HSE06 gives InGaSe2Te2 (P1) a formation energy of -0.3 eV/atom.
HSE06 predicts that the (100) face of Hg$_3$S$_4$Sn (I$\bar{4}$2m, no. 121) (film 15.0 angstroms in thickness) (remark: doubtful: it includes the strain energy of another functional's geometry) has a surface energy of 0.2 J m-2.
HSE06 gives STe$_5$Zn$_6$ (P31m, no. 157) a ΔE$_{mix}$ vs. P63mc ZnTe and P63mc ZnS of 20.42 meV/atom.
OFR2 gives La$_2$MgSi$_2$ (P4/mbm, no. 127) a density of states within about 0.4 eV of the Fermi energy of 0.398 states/eV per atom.
HSE06 gives Ag2SiSeTe2 (Cmc21) a theoretical electronic band gap of 1.2 eV.
EAM (force field) predicts that MoPtPdNi (P4mm) (remark: doubtful: it relaxed to a cell whose proportions differ from the given one's by over 8%) has a second-order elastic constant C$_{44}$ of 79.32 GPa, a Poisson's ratio (Voigt–Reuss–Hill average) of 0.387, an aggregate compressional wave velocity V$_P$ of 4.010 km s⁻¹, a shear sound speed (polycrystalline) of 1.722 km s⁻¹ and a θ$_D$ from elastic constants of 239.3 K.
GGA-PBEsol gives Si substituting for Al (site 4 of 4) in Al$_9$NbTa$_2$ (I4/mmm, no. 139) (1/36 substitution) a substitutional energy of 0.2 eV.
vdW-DF2 gives Mn$_2$SbTi (Fm$\bar{3}$m, no. 225) (remark: doubtful: it includes the strain energy of another functional's geometry) a formation energy of 0.2 eV/atom.
TM predicts that Pd substituting for Au in AuBaMg$_2$ (R3m, no. 160) (1/8 substitution) (remark: doubtful: it includes the strain energy of another functional's geometry) has a substitutional energy of 0.1 eV.
PET-MAD-S 1.6 (machine-learned potential) gives SrPdIn (P-62m) a Voigt–Reuss–Hill shear modulus of 23.43 GPa, an aggregate Young's modulus Y (VRH) of 61.64 GPa, a second-order elastic constant C$_{11}$ of 79.52 GPa, a second-order elastic constant C$_{12}$ of 37.44 GPa, a second-order elastic constant C$_{13}$ of 47.17 GPa and a second-order elastic constant C$_{33}$ of 79.74 GPa.
HSE06 gives a neutral Al monovacancy in Al$_2$Au$_4$LaZn (R$\bar{3}$m, no. 166) (periodic cell with 32 atoms) a density of states within about 0.4 eV of the Fermi energy of 0.325 states/eV per atom.
LDA predicts that Sn substituting for Nb (4-fold site) in Nb$_3$Si$_2$ (P4/mbm, no. 127) (1/18 substitution) has a density of states within about 0.4 eV of the Fermi energy of 0.530 states/eV per atom.
PBEsol+DMFT gives PtCo2RuAl4 (I4/mmm) a highest long-lived on-site d-electron moment in the paramagnetic (PM) phase of 0.228 μB, a largest instantaneous d-electron local moment of 1.339 μB and a m*/m$_{band}$ of 1.314.
r²SCAN+SOC gives the (11$\bar{2}$0) face of ordered Cd$_{0.5}$Hg$_{0.5}$S$_{0.25}$Te$_{0.75}$ (R3m, no. 160) (film 4.5 angstroms in thickness) (remark: doubtful: it includes the strain energy of another functional's geometry) a surface energy of 0.2 J m-2.
GGA-PBEsol gives Li4Tl2Al2SeS7 (P1) an atomic volume of 22 Å^3/atom.
GGA-PBEsol gives a neutral Te vacancy (site 2 of 5) in Cd5ZnSTe5 (Pmm2) (24-atom cell) a theoretical width of the largest electronic gap close to E$_F$ of 0.614 eV and a theoretical E$_{LUMO}$ − E$_{HOMO}$ of 0.614 eV.
r²SCAN gives the (100) surface of Ga4NAs2Sb (I-42m) (11.0 Å film) a surface energy of 1.0 J m-2.
mBEEF gives Os substituting for Fe in TiFeO4 (I-4m2) (1 in 5) (remark: doubtful) a density of states within about 0.4 eV of the Fermi energy of 0.190 states/eV per atom, a DOS spin polarization near E$_F$ of -18.73 %, a M$_{tot}$ per cell of 16 μB and a maximum atom-resolved spin moment of 3.768 μB.
BEEF-vdW gives InSbTe$_2$ (P2$_1$/m, no. 11) (remark: without LO-TO splitting) a highest phonon wavenumber at q = 0 (without LO–TO splitting) of 139 cm⁻¹.
HSE06 gives Mo$_3$N$_4$Nb (P3m1, no. 156) a density of states within about 0.4 eV of the Fermi energy of 0.277 states/eV per atom.
PET-MAD-S 1.6 (machine-learned potential) predicts that Au$_2$Mg$_7$Pt$_2$ (Imm2, no. 44) has a formation energy of -0.7 eV/atom.
HSEsol predicts that a (11$\bar{2}$0) surface slab of CrLiSe$_2$ (roughly 7 Å in thickness, a {110} face of the cubic parent, outermost lithium substituted with copper) has a net spin moment of 0.8 μ_B/atom.
r²SCAN gives Al$_5$Ni$_3$PtRu (P4mm, no. 99) a lattice constant a of 2.963 angstrom and a length of lattice vector c of 14.36 angstrom.
PBEsol+DMFT gives ordered FeS$_{0.5}$Se$_{0.5}$ (P4mm, no. 99) a highest long-lived on-site d-electron moment in the paramagnetic (PM) phase of 0.363 μB and a largest instantaneous d-electron local moment of 1.850 μB.
r²SCAN gives a (101) surface slab of MoSi$_2$ (around 12 angstroms thick, outermost silicon swapped out for germanium) a density of states within about 0.2 eV of the Fermi energy of 0.459 states/eV per atom.
WC predicts that ordered Mg$_{0.5}$Hg$_{0.25}$Zn$_{0.25}$S (I$\bar{4}$2m, no. 121) has a direction-averaged hole mass m$_h$ (harmonic mean) of 0.442 m0.
HSE12 predicts that the (110) surface of AuSbTe (C2/c) (4.2 Å film) has a valence band maximum below the vacuum level of 5.0 eV.
HSE06 predicts that As substituting for In (6-fold site) in In$_3$Pd$_2$ (P$\bar{3}$m1, no. 164) (1/18 substitution) has a density of states within about 0.4 eV of the Fermi energy of 0.266 states/eV per atom.
HSE06 gives Se substituting for Bi in AuBiSr (P6$_3$/mmc, no. 194) (1/8 substitution) a theoretical E$_{LUMO}$ − E$_{HOMO}$ of 0.000 eV.
GGA-PBEsol predicts that Cr substituting for Ni in NiO$_6$OsTl$_2$ (Fm$\bar{3}$m, no. 225) (1/4 substitution) (remark: not the ground state; doubtful) has a substitutional energy of -3.1 eV.
r²SCAN predicts that a neutral Au monovacancy in AuIrV$_6$ (Pm$\bar{3}$, no. 200) (32 atoms per supercell, pure elements as reference) has a formation energy of 3.7 eV.
HSE06 predicts that the (100) surface of BaNiGe (Pnma) (8.8 Å film) has a WF of 2.8 eV.